Computed values

We ran PBEsol+DMFT on trirutile-type nickel tantalate and found that its largest screened d-shell local moment in the paramagnetic phase is 1.848 Bohr magnetons and its largest instantaneous d-electron local moment is 1.894 Bohr magnetons.